At the MACE-MPA-0+D3(BJ) (machine-learned potential) level, a neutral C-site vacancy (site 4 of 6) in trigonal ordered Sn0.5Si0.5C (P3m1) (36-atom supercell, referenced to the pure elements) shows an energy of formation of -0.9 eV.
At the DFT-r2SCAN level, scheelite-type silver perrhenate(001) surface (thickness t = 11.3 Å) shows an electron affinity (EA) of 5.1 eV.
According to PET-OMAD-S (machine-learned potential), S substituting for P in zinc-blende InP (F-43m) (1 in 16) has a substitution energy E_sub of -0.6 eV.
According to DFT-r2SCAN, tetragonal ordered SrHf0.5Zr0.5O3(100) surface (I4/m) (thickness t = 8.6 Å) has a calculated smallest direct gap of 4.229 eV.